First-principles data

CuCl2 (P21/c)
functional: r²SCAN+rVV10
gain of a spin spiral over the lowest collinear order: 0.0 meV per magnetic atom
twist of the spin spiral: 0 ° per nm
angle from collinear of the spiral's nearest spins that turn: 0.00 °
share of a twist's cost that competing couplings take away: 55 %

ZnMnO2 (No. 31)
functional: r²SCAN+U
gain of a spin spiral over the lowest collinear order: 2.3 meV per magnetic atom
twist of the spin spiral: 442 ° per nm
period of the spin spiral: 8 Å
angle from collinear of the spiral's nearest spins that turn: 72 °